First-principles data

## baddeleyite-type HfO2, Nb at the Hf position
HSE06 hybrid DFT results
remark: less sure for a partly filled d or f shell; the host's gap may be too narrow; this method missed its lab check
trap level E_t − E_v (+1/0): 3.75 eV
trap depth E_c − E_t (+1/0): 1.94 eV
trap level E_t − E_v (0/-1): 4.51 eV
trap depth E_c − E_t (0/-1): 1.17 eV

## 4H-SiC, Rh interstitial, spin-polarized, total moment 2 μB at charge state +1 and 1 μB at charge state 0, not the lowest-energy structure but a metastable one at charge state 0
HSE06 hybrid DFT results
remark: the spin is unsure
trap level E_t − E_v (+1/0): 1.40 eV
trap depth E_c − E_t (+1/0): 1.74 eV

## diamond cubic Si (Fd-3m), H on Si's site
HSE06 hybrid DFT results
remark: not converged with the cell's size; this method missed its lab check
trap level E_t − E_v (+1/0): 0.28 eV
trap depth E_c − E_t (+1/0): 0.87 eV
experimental value: Si (Fd-3m): defect level below the conduction band = 0.2 eV (for H, donor (+/0), bond-centre site, DLTS), defect level below the conduction band = 0.16 eV (for H, donor, DLTS)